Calculated properties

Q: What does RPBE on r2SCAN geometries give for Bi diffusion by exchange with a vacancy in Ti2AlN (P6_3/mmc) (on the Al sublattice, in a pair with one Al vacancy) (remark: the same calculation in r2SCAN missed its lab check; diffusion in real samples may be far faster)?
A: The activation energy for diffusion including the vacancy formation energy relative to bulk aluminum is 3.22 eV.

Q: What does r²SCAN give for Bi migration by the vacancy mechanism in NbSi2 (P6222) (on Si's site, paired with a vacancy of Si, rich limits set by the pure elements or spontaneous vacancies, ignoring other compounds) (remark: this method missed its lab check; diffusion in real samples may be far faster)?
A: The activation energy of diffusion with equilibrium vacancies, Nb-rich is 2.01 eV and the activation energy of diffusion with equilibrium vacancies, Si-rich is 2.81 eV.

Task: estimate the RPBE on r2SCAN geometries result for Ca diffusion by exchange with a vacancy in Ti2CN (I4_1/amd) (ordered alloy, substitutional on the Ti site, paired with a Ti vacancy) (remark: the same calculation in r2SCAN missed its lab check; diffusion in real samples may be far faster).
Answer: activation energy for diffusion including the vacancy formation energy relative to bulk titanium 9.28 eV

Q: What does PBEsol on r2SCAN geometries give for Ga migration by the vacancy mechanism in RuTi (Pm-3m) (on Ti's site, paired with a vacancy of Ti, rich limits set by the pure elements or spontaneous vacancies, ignoring other compounds) (remark: the same calculation in r2SCAN missed its lab check; an upper bound; diffusion in real samples may be far faster)?
A: The activation energy of diffusion with equilibrium vacancies, Ru-rich is 5.05 eV and the activation energy of diffusion with equilibrium vacancies, Ti-rich is 6.56 eV.